First-principles data

CaBiO2Br (space group P21/m, #11) by r²SCAN+rVV10 → enthalpy of formation -2.14 eV per atom
Mg2Tl (space group P-62m, #189) by r2SCAN → enthalpy of formation -0.06 eV per atom
SrSn5 (space group Immm, #71) by anisotropic Eliashberg theory in PBEsol → superconducting transition temperature from anisotropic Eliashberg theory 2.4 K
LiBa2Bi3 (space group I4mm) by PBE → volume per atom 35.4 A^3/atom
AlSbO4 (space group P2/c, #13) by a calculation of effective masses (r²SCAN on HSE06's structure, without spin-orbit coupling) → smallest principal effective mass of holes 1.31 mₑ, largest principal effective mass of holes 9.97 mₑ, vertical energy spacing from the valence band edge to the next band below 0.38 eV, minimum interband spacing to the next-higher band over near-edge electron states 2.68 eV, minimum VB1–VB2 splitting over states near the VBM 0.08 eV
K2OSeCl4 (space group P4mm, #99) by r2SCAN → total (electronic + ionic) dielectric constant 9.7
Ba3Ca3HgSn2 (space group P-62m, #189) by PBE → crystallographic density Dx 4.65 g/cm³, decomposition energy (negative if stable) 62 meV per atom, cohesive energy Ec 2.52 eV per atom, DOS at EF 1.39 per eV per atom
Ca7Zn4Ga4 (space group Immm, #71) by r²SCAN+rVV10 → crystallographic density Dx 3.69 g/cm³, decomposition energy (negative if stable) 21 meV per atom, cohesive energy Ec 2.69 eV per atom, DOS at EF 0.59 per eV per atom